First-principles data

We ran r2SCAN+U on hexagonal RhFeO3 [P6_3/mmc] and found that its mass density is 6.36 g/cm³ and its E_compound − E_competing phases is 46 meV/atom.
We ran r2SCAN+U on the rhombohedral MoCrF6 (11-20) surface [R-3] and found that its γ_surf is 1.20 J/m².
When orthorhombic Hf2PdO6 [Pbcn] is calculated with r²SCAN, the formation energy per atom is -2.58 eV per atom.
We ran r2SCAN+U on YNi2F7 [I4122] and found that its max. atomic moment is 1.73 μ_B, its saturation magnetisation μ_0M_s is 0.00 T and its energy by which FM order is favored over the best competing order is -2 meV per magnetic atom.
When half-Heusler PtLuSb [F-43m] is calculated with r2SCAN+rVV10, the average volume per atom is 22.5 Å³/atom.
When the trigonal MoSeS (0001) surface [P-3m1] is calculated with r2SCAN+rVV10, the γ_surf is 0.18 J/m².
We ran r²SCAN on the orthorhombic Ga3RuCo3Ca2Ge (103) surface [Pmm2] and found that its γ_surf is 1.16 J/m².
In experiments on Mg2LaH7 (P41212), the density is 3.349 g/cm³. We ran r2SCANh on tetragonal Mg2LaH7 [P4_12_12] and found that its computed direct band gap is 3.90 eV, its mass density is 3.38 g/cm³ and its E_compound − E_competing phases is 1 meV/atom.